PBEsol predicts that La substituting for Sr in SrFeB (P4/nmm) (1 in 8) has an electronic DOS in a window of about ±0.4 eV centered on the Fermi energy of 0.830 states/eV per atom, an electron spin polarization in an energy window around EF of -30.77 %, a net magnetic moment of the simulation cell (spin only) of 6.105 Bohr magnetons and a largest on-site spin moment of 0.808 Bohr magnetons.
r2SCAN+SOC predicts that the La-Ir-Zn-Pd compound La₂Ir₂ZnPd (#12) has an average volume per atom of 19.3 Å^3/atom.